Simulation summary

Cs2Rb2Ag2PAs [Pm] by GGA-PBEsol → E$_f$ -0.3 eV per atom
monoclinic Ta$_4$Mo$_3$ [C2/m, monoclinic] by HSE → calculated E$_{gap}$ 0.0 eV
Fr2LiInCl6 [Fm-3m], neutral Kr interstitial, 40-atom cell, from the pure elements by GGA-PBEsol → E$_{form}$ 2.6 eV
La2ZnVO6 [R-3], (11-20) surface, 11.1 Å film by r²SCAN → γ$_{surf}$ 1.1 J/m^2
(100) tetragonal YCu$_4$Zn$_2$ surface [I4/mmm, tetragonal], 12.7 Å thick by r²SCAN → mean distance to the closest neighbouring atom 2.475 Å, geometric slab thickness excluding atomic radii 11.78 Å, shortest nearest-neighbor distance 2.370 Å
orthorhombic InAl$_3$PSb$_3$ [Pmm2, orthorhombic], neutral point defect v$_{\mathrm{Sb}}$ (site 3 of 3), 32-atom simulation cell, with respect to the elemental phases by r²SCAN → E$_{form}$ 3.8 eV
tetragonal CrPd$_{12}$Bi$_3$ [P4/mmm, tetragonal], neutral point defect Pd$_{\mathrm{Bi}}$ (site 2 of 2), 32-atom simulation cell, with respect to the elemental phases by r²SCAN → E$_{form}$ 0.9 eV
(0001) rhombohedral Sc$_4$HfAl$_2$ surface [R$\bar{3}$m, rhombohedral], 7.3 Å thick by r²SCAN → density of states within about 0.2 eV of the Fermi energy 1.472 states/eV per atom
monoclinic HfS$_3$ [P2$_1$/m, monoclinic] by PET-MAD-S 1.6+D3(BJ) (machine-learned potential) → cell volume per atom 20 Å3/atom
CsNaSe [P4/nmm], neutral Na vacancy, 24-atom cell by LAK → total magnetic moment per cell 1 Bohr magnetons, maximum local spin moment 0.136 Bohr magnetons
2H-WSe$_2$, point defect Mg$_{\mathrm{W}}$, 1 out of 8 by DFT-LDA (remark: doubtful: the moment doesn't fit the electron count, so bands are partly filled on this k-mesh) → total magnetic moment per cell 0.664 Bohr magnetons, maximum local spin moment 0.063 Bohr magnetons
monoclinic Na$_2$Li$_2$IrO$_4$ [C2/m, monoclinic] by HSE (remark: doubtful: the run may have ended in a false, metastable or unconverged electronic or spin state) → calculated HOMO-LUMO gap 0.126 eV